DFT results

r2SCAN gives Au₃Ag₄Ca₃ [Pnma] a volume of 22.1 Å³/atom.
r2SCAN predicts that Lu2Ta5V3Fe20 [I-4m2] has a volume of 13.7 Å³/atom.